{"formula": "orthorhombic Pt5Al3", "sg": "Pbam", "xc": "HISS", "electronic DOS in a window of about ±0.4 eV centered on the Fermi energy [states/eV per atom]": 0.218}
{"formula": "LaPdAuSn2", "sg": "P4/nmm", "case": "neutral Sn-on-Pd antisite, 30-atom cell", "xc": "DFT (PBEsol)", "electronic DOS in a window of about ±0.4 eV centered on the Fermi energy [states/eV per atom]": 0.399}
{"formula": "Cu3AsS4", "sg": "P-43m", "xc": "r2SCAN meta-GGA", "electronic DOS in a window of about ±0.4 eV centered on the Fermi energy [states/eV per atom]": 0.358}
{"formula": "tetragonal Ti4NiCu", "sg": "P4/mmm", "xc": "vdW-DF-cx", "electronic DOS in a window of about ±0.4 eV centered on the Fermi energy [states/eV per atom]": 0.795}